First-principles data

YNi3Al9 in R32 | DFT (r2SCAN) | electron count per formula unit in the interstitial region 0.54
NaAgBr4 in P21/c | r2SCAN + spin-orbit coupling | band gap E_g including spin-orbit coupling (r2SCAN) 0.52 eV